Crystal & System & Theory & Remark & Result \\
\hline
Si vacancy near the interface of SiO2 on Si(001) under 1.5% biaxial tension & 2.1 Å on the Si side of interface 1, site bonded to 4 Si atoms & HSE06 & one site in one model; this method missed its lab check & isotropic Si-29 hyperfine coupling of the atom with the most spin (charge state -1) -224.6 MHz \\
V_O near the interface of SiO$_{2}$ on Si$_{0.5}$Ge$_{0.5}$(001), Si$_{0.5}$Ge$_{0.5}$ lattice-matched in plane to Si & interface 2, depth 4.5 Å into a-SiO$_{2}$, 2 silicon neighbors & HSE06 & one site in one model; this method missed its lab check & isotropic Si-29 hyperfine coupling of the atom with the most spin (charge state +1) -1140.8 MHz \\